* gas-phase DEA reaction As(O)H2 + e⁻ → As(O)H⁻ + H: r²SCAN-D4//ωB97X-D3(BJ) (remark: not checked against measurements) thermochemical threshold energy at 0 K 0.37 eV
* *AlHF2 → *AlHF + *F on RuAl(100) (Al-terminated): optB88-vdW//rev-vdW-DF2 (remark: this method puts whole depositions too far uphill) reaction energy (each species adsorbed separately) 0.49 eV
* AlH3Cl adsorbate on the aluminum-terminated (001) face of θ-CuAl2: r²SCAN+rVV10//rev-vdW-DF2 (remark: the same calculation in rev-vdW-DF2 missed its lab check) formation energy (against Al(s), HCl(g) and H2(g)) -2.61 eV
* atomic Cl adsorbed on Ni-terminated δ-Ni2Si(100) (axes b < a < c): detailed balance with unit sticking on r²SCAN+rVV10//rev-vdW-DF2 (remark: the same calculation in rev-vdW-DF2 missed its lab check on binding energies) log10 of the desorption rate constant in s⁻¹ (200 °C) -24.5, log10 of the desorption rate constant in s⁻¹ (300 °C) -17.7, log10 of the desorption rate constant in s⁻¹ (400 °C) -13.0
* Hf-substituted wurtzite ZnO (cation-site fraction 2.08%) with compensating cation vacancies (cation-site fraction 2.08%), stress-free, Zn46HfO48 SQS supercell, one configuration: HSE (remark: not checked against measurements) electromechanical coupling kt² 9.7 %
* AlCl3 adsorbed on bare zinc-blende ZnS(110), undissociated, 0.82 molecules/nm²: RPBE-D3//r²SCAN+rVV10 (remark: the same calculation in r2SCAN+rVV10 missed its lab check; counts from the monomer, though the vapour can be largely dimers) adsorption energy (negative if bound) -1.74 eV
* amorphous In-Ga-Zn-O (In:Ga:Zn = 2:1:1), In atom (bonded to 5 O at 2.06 to 2.25 Å), no defects, quench #2: r²SCAN with semicore states (remark: such values missed their lab check, which had only other elements; a learned potential made the glass; the sign means little, as η is near 1) quadrupole coupling C_Q of ¹¹⁵In 316 MHz
* ScAu4 in I4/m, after r2SCAN structural relaxation: HSE06 + Boltzmann transport with a constant mean free path (remark: not checked against measurements) transverse orbital magnetoresistance Δρ/ρ (averaged over three axes, with field times mean free path at 100 T nm) 1.1 %, transverse orbital magnetoresistance Δρ/ρ (averaged over three axes, with field times mean free path at 1000 T nm) 29 %, longitudinal orbital magnetoresistance Δρ/ρ (averaged over three axes, with field times mean free path at 100 T nm) 0.73 %, longitudinal orbital magnetoresistance Δρ/ρ (averaged over three axes, with field times mean free path at 1000 T nm) 18 %
* diamond cubic Si in Fd-3m, Te_Si, q = +1, S = 1/2, n_def = 1 × 10²⁰ cm⁻³, no scattering by free electrons or holes: r²SCAN + T-matrix and Boltzmann transport (remark: this method missed its lab check on dopants that give free carriers; leaves out scattering by the defect's spin or reorientation; sensitive to a small gap between the defect's levels) lattice thermal conductivity at 300 K (with only the defect's mass change) 73.3 W/(m K), lattice thermal conductivity at 300 K (with only the defect's force-constant change) 92.6 W/(m K)
* amorphous TiSi with one added W atom, relaxed from the largest voids, site-averaged: r²SCAN (remark: not checked against measurements; a learned potential made the glass) solution energy (against bulk W) 0.40 eV
* MoSi2 in I4/mmm, unsupported 1.81-nm-thick nanosheet with (110) faces, made, 8 layers of atoms, upper face decorated with ordered fluorine adatoms at an areal density of 5.6 nm⁻²: RPBE on rescaled r²SCAN geometries density of states at the Fermi level (per atom of the conductor) 0.313 states/(eV atom)
* isolated neutral Te–Pt atom pair, spin-polarized (unrestricted), lowest state found: scalar-relativistic ωB97M-V (remark: unlike r2SCAN's) net number of unpaired spins (0.4 Å apart) 0.00, net number of unpaired spins (1.2 Å apart) 0.00
* surface reaction CH3CHCHC(CH3)O_ads → CH3CCHC(CH3)O_ads + H_ads on single-crystal Mo(110): harmonic transition-state theory on optB88-vdW//rev-vdW-DF2 (remark: the same calculation in rev-vdW-DF2 missed its lab check on barriers) log10 of the forward rate constant in s⁻¹ (200 °C) 10.3, log10 of the forward rate constant in s⁻¹ (300 °C) 10.8, log10 of the forward rate constant in s⁻¹ (400 °C) 11.2, log10 of the backward rate constant in s⁻¹ (300 °C, per site at unit coverages) 3.5, log10 of the reaction probability per collision from the gas (300 °C) 0.0
* amorphous SiBCN containing 8 atomic percent hydrogen (modeled as Si28B24N54C8H10), reaction B-N + HF → B-F + H-N of one molecule with one B-N bond, at one 1.44 Å bond picked for a low transition state, with the attacked B bonded to 3 N, and the leaving N to 1 H, 1 B and 1 Si at angles of 116° and 118° to the bond: rev-vdW-DF2 on r²SCAN+rVV10 geometries (remark: not checked against measurements; the glass is a bond-switching model; this glass's gap and easiest reactions may be those of defects) energy of the molecule beside the bond before it reacts (relative to the free gas and the empty glass) -0.65 eV
* the gas-phase dissociation Rh(CO)(PMe3) → Rh(PMe3) + CO: B2GP-PLYP-D3(BJ)//ωB97X-D3(BJ) (remark: not checked against measurements) bond dissociation energy at 0 K 1.90 eV
* low-density a-InGaZnO4 model with ρ = 4.75 g·cm⁻³, O atom (bonded to 2 In, 1 Ga and 1 Zn at 1.88 to 2.31 Å), no defects, quench #2: r²SCAN with semicore states (remark: such values missed their lab check; a learned potential made the glass) quadrupole coupling C_Q of ¹⁷O -2.41 MHz
* gas-phase DEA reaction MoBr3 + e⁻ → MoBr2⁻ + Br: CCSD(T)//ωB97X-D3(BJ) (remark: not checked against measurements) thermochemical threshold energy at 0 K 0.60 eV
* bare Cu(111), MoCl5 adsorbed on a full inhibitor layer of butylphosphonic acid (bound by BuPO3H2 → PC4H10O3* + ½ H2; 5.4 per nm²), less one molecule per cell,, 1.48 nm² cell, gas at 10 Pa: transition-state theory on rev-vdW-DF2//r²SCAN+rVV10 (remark: not checked against measurements; each molecule is taken to wait as the bound ion; the adsorbed precursor is ionized, so this holds only at about one per cell; the reference layer relaxed to a lower form; with estimated vibrations) log10 of the equilibrium fractional coverage by the intact molecule, ignoring reactions (400 °C) -7.0
* gaseous WF5(OiPr), name: pentafluoro(isopropoxo)tungsten: ωB97M-V without VV10//ωB97X-D3(BJ) dipole moment 5.33 D
* polar orthorhombic (Pca21) Hf0.5Zr0.5O2 with Nd on 12.5% of the cation sites and compensating vacancies on 3.12% of the O sites, stress-free, one quasi-random Hf14Zr14Nd4O62 cell, single domain, axis 1 the long one and 3 along the polarization as counted from fluorite: LDA (remark: not checked against measurements) elastic constant C11 342 GPa, elastic constant C22 374 GPa, elastic constant C33 372 GPa, elastic constant C23 139 GPa, elastic constant C13 131 GPa, elastic constant C12 155 GPa
* O2 on H-terminated 4H-SiC(0001), all top-layer Si dangling bonds capped by H, coverage 1.02 per nm², reacted: split into 2 × OH (with H from the surface, on Si), 1 O-O bond opened: RPBE-D3//r²SCAN+rVV10 (remark: not checked against measurements; other products may be lower) reactive adsorption energy from the gas (negative if exothermic) -6.40 eV
* Hf2Si2O5N2 with an amorphous structure, reaction Hf-O + H2O → Hf-OH + H-O of one molecule with one Hf-O bond, at one 2.02 Å bond picked for a low transition state, with the attacked Hf bonded to 3 O and 2 N, and the leaving O to 3 Hf at angles of 122° and 133° to the bond, with the molecule beside it, before it reacts: r²SCAN+rVV10 (remark: a learned potential made the glass; other bonds change too) distance from the attacked Hf to the leaving O 2.01 Å, distance from the attacked Hf to the molecule's O 2.48 Å, distance from the molecule's O to the transferred H 1.03 Å, distance from the leaving O to the transferred H 2.64 Å
* polar orthorhombic Hf0.5Zr0.5O2 (space group 29) with cation-site Sm at 18.8% and compensating O vacancies on 4.69% of the O sublattice, zero stress, single Hf13Zr13Sm6O61 SQS, single domain, axis 1 ∥ long axis, axis 3 ∥ P (fluorite reference): r²SCAN+rVV10 (remark: not checked against measurements; the polar phase is strongly distorted; a more distorted form of the stress-free polar phase is lower) piezoelectric constant e33 -0.62 C/m², piezoelectric constant e31 0.64 C/m², piezoelectric constant e32 -0.40 C/m², piezoelectric constant e15 0.11 C/m², piezoelectric constant e24 0.68 C/m²
* the reaction Co(Me-amd)* + H* → Co* + HMe-amd* on Si-terminated CoSi2(111), HMe-amd: N,N'-dimethylacetamidine, Me-amd: N,N'-dimethylacetamidinate: RPBE//rev-vdW-DF2 (remark: this method puts whole depositions too far uphill) reaction energy (each species adsorbed separately) 0.59 eV